Calculated properties

Rb$_3$K$_3$OS$_2$ (space group Fmm2, No. 42) by HSE06 hybrid DFT -> formation energy -0.95 eV/atom